Simulation summary

[PBEsol] Ga₂In₂P₃Sb (R3m) (remark: without LO-TO splitting): highest Γ-point phonon frequency = 353 1/cm